DFT results

1. wurtzite GaAs in P63mc, -1.5% uniaxial strain along [11-20]: DFT (LDA) orientationally averaged effective hole mass (harmonic average) 0.079 m_0, elastic strain energy 1.949 meV per atom, uniaxial stress σ (positive in tension) -1.852 GPa; vs expt.: unstrained GaAs (F-43m): hole mass = 0.5 m_e (298 K)
2. tetragonal thallium(I) metaphosphate (TlPO3) in P-421c, #114, +0.5% uniaxial strain along [001]: DFT (PBEsol) orientationally averaged effective hole mass (harmonic average) 1.276 m_0, elastic strain energy -0.018 meV per atom, uniaxial stress σ (positive in tension) 0.101 GPa
3. CsAu3O2 in P-3m1, -1.5% biaxial strain in the (10-10) plane: vdW-DF-cx (remark: doubtful: it relaxed to a cell whose proportions differ from the given one's by over 8%) orientationally averaged effective hole mass (harmonic average) 0.433 m_0, elastic strain energy 1.357 meV per atom, average in-plane stress (σxx + σyy)/2 (tensile > 0) -0.658 GPa
4. Cd2ZnS3 in I-4m2, +3% uniaxial strain along [100], other dimensions held: DFT (LDA) orientationally averaged effective hole mass (harmonic average) 0.312 m_0, elastic strain energy 7.197 meV per atom, uniaxial stress σ (positive in tension) 3.444 GPa
5. Cu2Se in Pn-3m: GLLB-SC (remark: doubtful) orientationally averaged effective hole mass (harmonic average) 2.535 m_0; vs expt.: Cu2Se (phase not stated): hole mass = 0.5 m_e (300 K)
6. monoclinic SnSSe in Cc, #9, -1.6% uniaxial strain along [010]: DFT (LDA) (remark: doubtful) orientationally averaged effective hole mass (harmonic average) 0.482 m_0
7. orthorhombic Pb5Mg3O8 in Imm2, #44: DFT (PBEsol) orientationally averaged effective hole mass (harmonic average) 2.245 m_0
8. monoclinic InSc5N6 in C2/m, #12, +1% biaxial strain in the (001) plane: DFT (PBEsol) orientationally averaged effective hole mass (harmonic average) 0.535 m_0, elastic strain energy 2.863 meV per atom, average in-plane stress (σxx + σyy)/2 (tensile > 0) 4.016 GPa
9. trigonal Zn5MgSe3Te3 in P3m1, #156: PBE+U (remark: doubtful: the differences between the cells may be largely numerical noise or rounding) orientationally averaged effective hole mass (harmonic average) 0.278 m_0
10. ScPb2TaO6 in Pmm2: DFT (r2SCAN) (remark: doubtful) orientationally averaged effective hole mass (harmonic average) 0.568 m_0
11. trigonal Zn2CdMg3O6 in P3m1, #156: DFT (LDA) orientationally averaged effective hole mass (harmonic average) 0.983 m_0
12. monoclinic Zn3HgCdTe5 in Cm, #8: PBE+D4 orientationally averaged effective hole mass (harmonic average) 0.120 m_0
13. rhombohedral PbMgS2 in R3m, #160: DFT (PBE) orientationally averaged effective hole mass (harmonic average) 0.790 m_0
14. ScTaO4 in P-4m2: DFT (PBE) orientationally averaged effective hole mass (harmonic average) 1.201 m_0
15. monoclinic ZnSnO2 in C2/m, #12: rev-vdW-DF2 (remark: doubtful) orientationally averaged effective hole mass (harmonic average) 1.686 m_0
16. CdZn3Se4 in Pmm2, +1.2% biaxial strain in the (100) plane: PBE+D3 orientationally averaged effective hole mass (harmonic average) 0.190 m_0